| Crystal | Space group | Case | Method | Remark | Result |
|---|---|---|---|---|---|
| Pb1 Sn2 Te3 | C2/c, no. 15 | - | DFT-HSE06 | - | calculated smallest direct gap 0.449 eV |
| Fe3 Se1 | Cmcm, no. 63 | - | MACE-MPA-0 (machine-learned potential) | - | bulk modulus B 84 GPa |
| ordered Mg$_{0.5}$Hg$_{0.5}$O | Pmmn, no. 59 | - | DFT-r2SCAN | - | crystal density 8.602 g/cm3; average nearest-neighbor distance 2.104 Å; a 3.206 Å; lattice parameter b 4.172 Å; c 7.415 Å; mean Hg-site bond distance (CN = 6) 2.567 Å |
| Ba3 Cd1 In3 Sr3 Zn2 | Imm2, no. 44 | - | DFT-PBEsol | - | formation energy -0.3 eV atom⁻¹ |
| F5 P1 | P4/n, no. 85 | - | optB88-vdW | - | volume per atom 12 A^3/atom |
| Ga1 Hg1 Te2 | I4/mcm, no. 140 | - | DFT-PBEsol | - | electronic DOS in a window of about ±0.2 eV centered on the Fermi energy 0.455 states/eV per atom |
| As1 K1 Sn1 | P6$_3$mc, no. 186 | - | DFT (LDA) | - | formation energy -0.4 eV atom⁻¹ |
| Nb5MoSn2 | P-4m2 | - | PET-OMat-S (machine-learned potential) | - | second-order elastic constant C$_{44}$ 48.77 GPa; Poisson's ratio from the Hill-averaged bulk and shear moduli 0.359; polycrystalline P-wave velocity 5.019 km/s; isotropic aggregate V$_S$ 2.353 km/s; elastic Debye temperature θ$_D$ 298.2 K |
| Bi1 H1 Rb1 Y1 | R3m, no. 160 | on the lattice of RbInBiH | TASK | - | conduction-band effective mass 2.01 m_e |
| LiAcFeH6 | P3m1 | - | DFT-PBEsol | doubtful | hole effective mass (harmonic mean over directions) 6.065 m_e |
| Ga2 O8 Sb1 Ta1 | Cmmm, no. 65 | - | MACE-MPA-0 (machine-learned potential) | - | bulk modulus B 178 GPa |
| Co5NiCu | I4mm | - | AM05 | - | electronic DOS in a window of about ±0.2 eV centered on the Fermi energy 1.054 states/eV per atom; spin polarization near E$_F$ -70.25 %; largest local magnetic moment (spin contribution) 1.634 μB |
| Hf1 S3 Zn1 | R$\bar{3}$, no. 148 | at 6 GPa | HSE06@PBE | - | calculated smallest direct gap 2.644 eV |
| Au1 Pt2 Sr6 | P$\bar{3}$1m, no. 162 | -2.4% biaxial strain in the (0001) plane | optB88-vdW | - | volume per atom 37 A^3/atom |
| Mo2Co | I4/mcm | -1.5% uniaxial strain along [110] | HSEsol | - | calculated VBM–CBM gap 0.0 eV |
| Ge1 Mg1 O6 Sc2 | R3, no. 146 | - | DFT-r2SCAN | - | G$_H$ 90.71 GPa; VRH Young's modulus 231.6 GPa; second-order elastic constant C$_{11}$ 331.6 GPa; second-order elastic constant C$_{12}$ 150.5 GPa; second-order elastic constant C$_{13}$ 95.09 GPa |